Computed values

Si vacancy near the pseudomorphic Si0.75Ge0.25/Si(001) interface, 0.7 Å deep in Si0.75Ge0.25 from interface 1, site coordinated by 1 Ge and 3 Si / TASK (remark: one site in one model; shallow levels aren't counted) / stable charge state at the VBM of Si0.75Ge0.25: 0.00 e / lowest-energy charge state with the Fermi level at the Si0.75Ge0.25 CBM: -2 e
interstitial H near the interface of SiO2 on Si0.75Ge0.25(001) strained to Si, 1.0 Å into the Si0.75Ge0.25 from interface 2, bonded to 1 O at charge +1, bonded to 1 Si at charge -1 / r2SCAN meta-GGA (remark: one site in one model; shallow levels aren't counted; its depth differs with its charge) / stable charge state at the VBM of Si0.75Ge0.25: 1 e / lowest-energy charge state with the Fermi level at the Si0.75Ge0.25 CBM: -1 e
In on Si's site near the interface of HfO2/SiO2 on Si0.75Ge0.25(001) strained to Si, interface 1 (upper (001) face of Si0.75Ge0.25 under SiO2), 3.0 Å into Si0.75Ge0.25 / r2SCAN meta-GGA (remark: one site in one model; shallow levels aren't counted) / stable charge state at the VBM of Si0.75Ge0.25: 0.00 e / lowest-energy charge state with the Fermi level at the Si0.75Ge0.25 CBM: -1 e